- α-Al2O3 in R-3c, interstitial Ag, net spin 1 μB at charge +2 and 0 μB at charge +1: HISS (remark: the same atoms are lower as another defect; such values missed their lab check) vertical luminescence energy for conduction-band electron capture, initial defect charge +2 5.50 eV, vertical photoionisation energy for electron release from charge state +1 8.36 eV, vertical PL energy, valence band hole captured by the defect at q = +1 1.09 eV, vertical absorption energy for exciting a valence band electron to the defect at charge +2 3.95 eV
- hexagonal lanthanum sesquioxide in P-3m1, titanium dopant on a lanthanum site, total magnetic moment 0 μB for q = +1 and 1 μB for q = 0: DD-r2SCAN (remark: such values missed their lab check) vertical luminescence energy for conduction-band electron capture, initial defect charge +1 0.12 eV, vertical photoionisation energy for electron release from charge state 0 3.14 eV
- monoclinic hafnium(IV) oxide in P21/c, hydrogen–vacancy complex (H(i)–V(Hf)), spin-polarized, total moment 0 μB at charge state +1 and 1 μB at charge state 0, not the lowest-energy structure but a metastable one at charge state 0: DFT-r2SCAN (remark: such energies were too low in their lab check) vertical luminescence energy for conduction-band electron capture, initial defect charge +1 0.21 eV
- rutile (titanium(IV) oxide), gold dopant on a titanium site, spin-polarized, total moment 1 μB at charge state -2 and 0 μB at charge state -3, not the lowest-energy structure but a metastable one at charge state -2: DFT-HSE06 (remark: depends on the cell's size; a lower state was found; such energies were too low in their lab check) vertical luminescence energy for conduction-band electron capture, initial defect charge -2 0.21 eV, vertical photoionisation energy for electron release from charge state -3 1.66 eV